Ca3Ag8Al (space group R3m) by DFT-r2SCAN → unscreened intraband plasma energy 3.87 eV, smallest eigenvalue of the unscreened plasma frequency tensor 3.50 eV, lowest bulk plasmon energy 9.22 eV, localized surface plasmon resonance quality factor −ε1/ε2 at 633 nm 1.4, solar absorptance at zero transmittance 25 %, visible light transmission (VLT) through a 10 nm film 40 %
Y5Bi4Te (space group Immm) by r2SCAN+rVV10 → imaginary part of the dielectric constant due to interband transitions at 0.5 eV 1.6, imaginary part of the dielectric constant due to interband transitions at 0.75 eV 1.2, imaginary part of the dielectric constant due to interband transitions at 1 eV 3.1, imaginary part of the dielectric constant due to interband transitions at 1.25 eV 6.6, imaginary part of the dielectric constant due to interband transitions at 1.5 eV 7.7, imaginary part of the dielectric constant due to interband transitions at 2 eV 11